AlNi₂Si (No. 123) | r2SCAN | D_calc 6.35 g cm⁻³ | energy relative to competing phases 49 meV/atom | cohesive energy per atom 4.93 eV/atom | total DOS at the Fermi energy 0.23 per eV per atom
Ag2BaSnS4 (I222) | vdW-DF-cx | D_calc 5.11 g cm⁻³ | energy relative to competing phases -17 meV/atom [experiment: density = 5.022 g/cm³ (orthorhombic, X-ray density)]